Simulation summary

DFT (PBEsol) predicts that trigonal Cd₃Mg₃S₄Se₂ [P3m1, No. 156] (-3% biaxial strain in the (0001) plane) has an atomic volume of 24.0 Å³ per atom.
DFT-LDA predicts that trigonal BePbTe₄Zn₂ [P3m1, No. 156] has a theoretical Eg^dir of 1.070 eV.
HSE12 predicts that SnSe [Pm-3m] has a theoretical band gap Eg of 0.00 eV. As measured, SnSe (B29, Pnma) has a band gap of 0.88 eV.
PBEsol+SOC predicts that rhombohedral Fe₃Si₂ [R3̄m, No. 166] has a density of states within about 0.2 eV of the Fermi energy of 0.736 states/eV per atom, a maximum local spin moment of 1.571 Bohr magnetons and a max. abs. orbital moment on a single atom of 0.047 Bohr magnetons.
r2SCAN meta-GGA predicts that rhombohedral Al₂C₃Mn₅ [R3̄m, No. 166] has a density of states within about 0.2 eV of the Fermi energy of 0.342 states/eV per atom, a spin polarisation in the vicinity of the Fermi level of -32.21 % and a maximum local spin moment of 2.663 Bohr magnetons.
DFT-LDA gives AlBNSb [P3m1] (at 2 GPa) a density of states within about 0.4 eV of the Fermi energy of 0.157 states/eV per atom.
DFT (PBEsol) predicts that orthorhombic Co₉Cu₅ [Amm2, No. 38] (+3.6% biaxial strain in the (001) plane) (remark: doubtful) has a ΔE vs. the undeformed cell of 28.79 meV per atom.
DFT (PBEsol) predicts that rhombohedral As₂In₂Sr [R3̄m, No. 166] (on the lattice of SrAl2As2) (remark: doubtful: the gap is so narrow that the bands may be inverted) has a harmonic average of the effective mass of holes over crystal directions of 0.067 m_0.
PET-MAD-S 1.6 (machine-learned potential) predicts that CrB-type YSi [Cmcm] has an atomic volume of 21.8 Å³ per atom.
SevenNet-l3i5 (machine-learned potential) gives trigonal IrNi₂Si₄V₂ [P3m1, No. 156] (-1% uniaxial strain along [0001]) a ΔE vs. the undeformed cell of 0.365 meV per atom and an axial stress under uniaxial loading (tensile positive) of -0.848 GPa.
EAM (force field) predicts that hexagonal CoFe₆Ni [P6̄m2, No. 187] has a modulus of rigidity (Hill average) of 30.79 GPa, a polycrystalline Young's modulus (Hill) of 85.36 GPa, an elastic modulus C11 of 174.1 GPa, an elastic modulus C12 of 145.0 GPa, an elastic modulus C13 of 61.40 GPa and an elastic modulus C33 of 242.8 GPa.
optB88-vdW predicts that tetragonal CdF₄Sr [I4₁/a, No. 88] (remark: doubtful: it includes the strain energy of another functional's geometry) has an enthalpy of formation of -3.39 eV atom⁻¹.
DFT (PBEsol) gives orthorhombic CaCu₂O₃ [Pmmn, No. 59] (-0.5% biaxial strain in the (001) plane) a density of states within about 0.4 eV of the Fermi energy of 0.280 states/eV per atom, a ΔE vs. the undeformed cell of 0.308 meV per atom and an average in-plane stress (tensile positive) of -0.890 GPa.
r2SCAN+D3(BJ) predicts that monoclinic C₆N₄ [P2₁/c, No. 14] has an atomic volume of 14.8 Å³ per atom.
DFT (PBEsol) predicts that trigonal AsN₅Sc₆ [P31m, No. 157] has an atomic volume of 15.4 Å³ per atom.
DFT (PBEsol) gives orthorhombic MgO₅V₂ [Cmcm, No. 63] (at 12 GPa) a net magnetic moment μ of 0.25 Bohr magnetons per atom.
HSE06 hybrid DFT predicts that tetragonal MnNbNi₂ [I4/mmm, No. 139] (spins 120° spiral) (remark: doubtful) has an energy difference ΔE with respect to the FM-initialised solution of 218.0 meV per Mn atom.
SevenNet-0 (machine-learned potential) gives trigonal Cl₆InLuPb [P312, No. 149] a modulus of rigidity (Hill average) of 4.02 GPa, a polycrystalline Young's modulus (Hill) of 11.19 GPa, an elastic modulus C11 of 28.60 GPa, an elastic modulus C12 of 22.86 GPa, an elastic modulus C13 of 12.45 GPa and an elastic modulus C33 of 16.46 GPa.
r2SCAN meta-GGA predicts that hexagonal CrSb₂Zr₆ [P6̄2m, No. 189] (-0.5% uniaxial strain along [1-100]) has a density of states within about 0.2 eV of the Fermi energy of 0.844 states/eV per atom, a ΔE vs. the undeformed cell of 0.091 meV per atom and an axial stress under uniaxial loading (tensile positive) of -0.318 GPa.
r2SCAN meta-GGA gives orthorhombic RhZr [Cmmm, No. 65] a density of states within about 0.2 eV of the Fermi energy of 0.848 states/eV per atom and a ⟨vF⟩ of 4.626 10⁵ m/s.
DFT (PBEsol) gives orthorhombic Si₅Zn [Cmmm, No. 65] (remark: without LO-TO splitting) a highest Γ-point phonon frequency of 277 1/cm.
rVV10 gives monoclinic C₂₂H₁₈N₄O₆S₂ [P2₁/c, No. 14] (+1.5% uniaxial strain along [100], other dimensions held) a theoretical Eg^dir of 1.372 eV.
SevenNet-0 (machine-learned potential) predicts that rhombohedral ordered Hg₀.₄Mg₀.₆Se [R3m, No. 160] has an enthalpy of formation of -0.82 eV atom⁻¹.
DFT (PBEsol) gives Y6Ru4ZnCd [P4/mmm] (-2.25% uniaxial strain along [001]) a theoretical band gap Eg of 0.00 eV.